Formula; Symmetry; System; Functional; Remark; Result
cubic intermetallic Mo3Al; #223; -; RPBE on rescaled r²SCAN geometries; not checked against measurements; bulk ballistic conductance per area at 300 K (along [010]) 0.564 ×10¹⁵ S/m²
cubic intermetallic NiAl; #221; -; PBEsol on rescaled r²SCAN geometries; not checked against measurements; bulk ballistic conductance per area at 300 K (along [110]) 1.03 ×10¹⁵ S/m²
cubic Mo; #229; -; PBEsol + non-self-consistent spin-orbit coupling on rescaled r²SCAN geometries; not checked against measurements; bulk ballistic conductance per area at 300 K (along [110]) 1.22 ×10¹⁵ S/m²
ZrN; Fm-3m; -; PBEsol on rescaled r²SCAN geometries; not checked against measurements; bulk ballistic conductance per area at 300 K (along [10-1]) 1.14 ×10¹⁵ S/m²
cubic Ag; #225; -; PBEsol on rescaled r²SCAN geometries; not checked against measurements; bulk ballistic conductance per area at 300 K (along [10-1]) 0.925 ×10¹⁵ S/m²
cubic nickel silicide (NiSi2); #225; -; RPBE on rescaled r²SCAN geometries; not checked against measurements; bulk ballistic conductance per area at 300 K (along [1-10]) 0.595 ×10¹⁵ S/m²
cubic intermetallic Al3Sc; #221; -; r2SCAN meta-GGA; not checked against measurements; bulk ballistic conductance per area at 300 K (along [10-1]) 0.571 ×10¹⁵ S/m²
cubic molybdenum silicide (Mo3Si); #223; -; RPBE on rescaled r²SCAN geometries; not checked against measurements; bulk ballistic conductance per area at 300 K (along [111]) 0.765 ×10¹⁵ S/m²
Pt; Fm-3m; -; RPBE on rescaled PBEsol geometries; not checked against measurements; bulk ballistic conductance per area at 300 K (along [1-10]) 2.01 ×10¹⁵ S/m²
hexagonal tantalum nitride (TaN); #187; -; RPBE on rescaled r²SCAN geometries; not checked against measurements; bulk ballistic conductance per area at 300 K (along [2-1-10]) 0.0413 ×10¹⁵ S/m²
cubic Ta; #229; -; r2SCAN meta-GGA; not checked against measurements; bulk ballistic conductance per area at 300 K (along [1-21]) 1.72 ×10¹⁵ S/m²
cubic Rh; #225; -; PBEsol + non-self-consistent spin-orbit coupling on rescaled r²SCAN geometries; not checked against measurements; bulk ballistic conductance per area at 300 K (along [100]) 2.35 ×10¹⁵ S/m²
orthorhombic iridium silicide (IrSi); #62; -; PBEsol on rescaled r²SCAN geometries; not checked against measurements; bulk ballistic conductance per area at 300 K (along [10-1]) 0.271 ×10¹⁵ S/m²
cubic Ir; #225; -; PBEsol on rescaled r²SCAN geometries; not checked against measurements; bulk ballistic conductance per area at 300 K (along [10-1]) 2.04 ×10¹⁵ S/m²
cubic intermetallic PtAl; #198; -; PBEsol on rescaled r²SCAN geometries; not checked against measurements; bulk ballistic conductance per area at 300 K (along [010]) 0.209 ×10¹⁵ S/m²
IrAl; Pm-3m; -; PBEsol + non-self-consistent spin-orbit coupling on rescaled r²SCAN geometries; not checked against measurements; bulk ballistic conductance per area at 300 K (along [001]) 0.326 ×10¹⁵ S/m²
tetragonal molybdenum nitride (Mo2N); #141; -; PBEsol on rescaled r²SCAN geometries; not checked against measurements; bulk ballistic conductance per area at 300 K (along [1-1-1]) 0.923 ×10¹⁵ S/m²
RuSi; Pm-3m; -; PBEsol on rescaled r²SCAN geometries; not checked against measurements; bulk ballistic conductance per area at 300 K (along [110]) 0.451 ×10¹⁵ S/m²
TiN; Fm-3m; -; r2SCAN meta-GGA; not checked against measurements; bulk ballistic conductance per area at 300 K (along [1-21]) 1.28 ×10¹⁵ S/m²
orthorhombic intermetallic Cu3Al; #59; with the a axis shorter than b; PBEsol on rescaled r²SCAN geometries; not checked against measurements; bulk ballistic conductance per area at 300 K (along [001]) 0.957 ×10¹⁵ S/m²
hexagonal palladium silicide (Pd2Si); #189; -; PBEsol + non-self-consistent spin-orbit coupling on rescaled r²SCAN geometries; not checked against measurements; bulk ballistic conductance per area at 300 K (along [2-1-10]) 0.350 ×10¹⁵ S/m²
tetragonal molybdenum silicide (MoSi2); #139; -; r2SCAN meta-GGA; not checked against measurements; bulk ballistic conductance per area at 300 K (along [1-1-1]) 0.135 ×10¹⁵ S/m²
cubic intermetallic CoAl; #221; -; r²SCAN on rescaled PBEsol geometries; not checked against measurements; bulk ballistic conductance per area at 300 K (along [001]) 0.416 ×10¹⁵ S/m²
NbP; I41md; -; RPBE on rescaled r²SCAN geometries; not checked against measurements; bulk ballistic conductance per area at 300 K (along [010]) 0.0620 ×10¹⁵ S/m²